DFT results

Task: estimate the HISS result for neutral v$_{Pt}$ (next to 12 Pt) in Pt$_{7}$Ag (Fm-3m) (periodic cell with 32 atoms).
Answer: N(E) within ~0.4 eV of E$_{F}$ 0.732 states/eV per atom

Q: What does BEEF-vdW give for Mo$_{2}$IrCo (P4/mmm)?
A: The N(E) within ~0.4 eV of E$_{F}$ is 0.806 states/eV per atom.

Q: What does PBEsol+DMFT give for a (110) film of FePd2Zn (about 8 Å thick, with Ga for the outermost Zn)?
A: The maximum PM-phase persistent d-shell moment is 2.897 μB and the instantaneous d-shell moment (maximum over sites) is 2.974 μB.

Task: estimate the DFT (r2SCAN) result for neutral v$_{Ir}$ in Ti$_{2}$IrGe$_{2}$ (P4/mnc) (40-atom host supercell, chemical potentials taken from the elemental phases).
Answer: E$_{f}$ 2.1 eV

Task: estimate the DFT (PBEsol) result for the (100) surface of LaRhNiSi$_{2}$ (P4/nmm) (film thickness 6.1 Å).
Answer: N(E) within ~0.2 eV of E$_{F}$ 0.948 states/eV per atom

Q: What does r2SCANh give for Zn$_{Pb}$ in pyrite-type lead(IV) oxide (Pa-3) (dopant: Zn, 25%)?
A: The calculated energy of the lowest unoccupied state relative to the highest occupied state is 0.000 eV, the total magnetic moment per cell is 2.074 μB and the largest atomic spin magnetic moment is 0.319 μB.

Task: estimate the DFT (r2SCAN) result for a neutral Hf vacancy in HfNi4Al3 (P4/mmm) (32-atom cell).
Answer: average outward breathing displacement of the defect's nearest neighbours -0.014 angstrom and maximum host-atom displacement Δr$_{max}$ 0.095 angstrom

Q: What does hybrid DFT (HSE06) give for the (11-20) surface of RbSnInCl$_{6}$ (P312) (film thickness 7.0 Å)?
A: The ionisation energy is 7.5 eV.

Q: What does MACE-MPA-0 (machine-learned potential) give for FePd$_{2}$Ni$_{6}$ (C2/m)?
A: The lowest zone-center optical phonon frequency (negative if imaginary) is 129.8 cm⁻¹.

Q: What does DFT-LDA give for a (110) film of NbPt2 (about 10 Å thick)?
A: The work function Φ is 4.9 eV.

Q: What does optB88-vdW give for the (10-10) surface of PdSn (P6$_{3}$/mmc) (film thickness 10.6 Å) (remark: doubtful: it includes the strain energy of another functional's geometry)?
A: The specific surface energy is 1.0 J/m².

Task: estimate the DFT (r2SCAN) result for Cu substituting for Pd (next to 8 Pd and 4 W) in WPd7 (I4/mmm) (14.3% Cu).
Answer: unit-cell edge length a 3.905 angstrom, lattice parameter c 15.31 angstrom, average distance from the dopant site to its 12 nearest neighbors 2.679 angstrom and relative change in volume per atom -2.052 %

Q: What does DFT (PBEsol) give for Sb$_{2}$ScAlO$_{6}$ (R3m)?
A: The c$_{44}$ is 21.63 GPa, the highest Gamma-point phonon wavenumber of the calculated cell is 749.8 cm⁻¹, the E$_{mix}$ (ref. SbAlO$_{3}$ and SbScO$_{3}$, both R3m) is 12.83 meV per atom, the Poisson's ratio (Voigt–Reuss–Hill average) is 0.323, the longitudinal wave velocity of the polycrystalline aggregate is 5.352 km s⁻¹ and the shear sound speed (polycrystalline) is 2.739 km s⁻¹.

Task: estimate the DFT (PBEsol) result for the (11-20) surface of Sn$_{3}$SeTe$_{2}$ (P-3m1) (film thickness 8.7 Å).
Answer: specific surface energy 0.3 J/m²

Q: What does DFT-LDA give for the (001) surface of TiCuB (Cmcm) (7.5 Å film)?
A: The work function Φ is 4.3 eV.

Q: What does DFT (r2SCAN) give for vanadium at the Mn position in TiNbMnRu (P4mm) (1 of 8 replaced)?
A: The N(E) within ~0.4 eV of E$_{F}$ is 0.435 states/eV per atom.

Q: What does hybrid DFT (HSE06) give for the (100) surface of In$_{4}$AlP$_{4}$Sb (I-4m2) (film thickness 4.2 Å) (remark: doubtful: it includes the strain energy of another functional's geometry)?
A: The specific surface energy is 0.5 J/m².

Task: estimate the PBEsol+D3(BJ) result for the (001) surface of CdGa2GeO6 (C2/c) (5.2 Å film) (remark: doubtful: it includes the strain energy of another functional's geometry).
Answer: specific surface energy 1.2 J/m²

Task: estimate the DFT (PBEsol) result for Mo$_{2}$CoNiSi$_{2}$ (R3m).
Answer: compression modulus 216 GPa

Q: What does DFT (PBEsol) give for ScMo$_{2}$In$_{4}$ (I4/mmm)?
A: The N(E) within ~0.4 eV of E$_{F}$ is 0.596 states/eV per atom, the Hill shear modulus is 48.79 GPa, the E$_{Hill}$ is 129.2 GPa, the c$_{11}$ is 163.6 GPa, the c$_{12}$ is 133.0 GPa and the c$_{13}$ is 69.68 GPa.

Q: What does DFT (r2SCAN) give for a neutral H interstitial in Pt3In (C2/m) (32-atom cell)?
A: The N(E) within ~0.4 eV of E$_{F}$ is 0.558 states/eV per atom.

Task: estimate the DFT (r2SCAN) result for Gd$_{Ta}$ in rhombohedral Ba$_{2}$BiTaO$_{6}$ (1 of 4 replaced).
Answer: largest atomic spin magnetic moment 6.787 μB

Task: estimate the r2SCAN+D3(BJ)-ATM result for the (110) surface of Ti3Ru2 (P4/mmm) (6.5 Å film).
Answer: work function Φ 4.5 eV

Q: What does DFT (PBEsol) give for neutral La$_{i}$ in La$_{3}$Ru$_{2}$Sn$_{7}$ (P2/m) (periodic cell with 24 atoms)?
A: The maximum host-atom displacement Δr$_{max}$ is 1.357 angstrom.

Q: What does r2SCAN+rVV10 give for Pt3Al (I4/mcm)?
A: The N(E) within ~0.4 eV of E$_{F}$ is 0.471 states/eV per atom.

Q: What does DFT (PBEsol) give for neutral v$_{Zn}$ (site 1 of 7) in Au$_{3}$Zn$_{13}$ (Amm2) (periodic cell with 32 atoms)?
A: The N(E) within ~0.4 eV of E$_{F}$ is 0.287 states/eV per atom.

Task: estimate the PET-OMat-S (machine-learned potential) result for the (11-20) surface of karelianite (vanadium(III) oxide) (film thickness 9.5 Å).
Answer: specific surface energy 1.4 J/m²

Q: What does DFT (r2SCAN) give for Ag$_{8}$Sn (I4/mmm)?
A: The enthalpy of formation is 0.0 eV atom⁻¹.

Task: estimate the PBEsol+DMFT result for Ta$_{3}$Ru$_{2}$Al (P4/mmm).
Answer: maximum PM-phase persistent d-shell moment 0.060 μB and instantaneous d-shell moment (maximum over sites) 1.498 μB

Q: What does DFT (r2SCAN) give for the (001) surface of Zr$_{6}$Ru$_{5}$Pd (Immm) (film thickness 13.8 Å)?
A: The average distance from each atom to its closest neighbor is 2.750 angstrom, the film thickness measured between the outermost atomic centers is 11.74 angstrom and the closest atom–atom distance is 2.629 angstrom.

Task: estimate the r2SCAN+D3(BJ)-ATM result for neutral v$_{Si}$ in Sc$_{2}$Zn$_{3}$Si (Fmmm) (36-atom host supercell, chemical potentials taken from the elemental phases).
Answer: E$_{f}$ 2.4 eV

Task: estimate the DFT (PBEsol) result for the (11-20) surface of InBSb$_{2}$ (P3m1) (film thickness 8.1 Å).
Answer: electron affinity (EA) 4.3 eV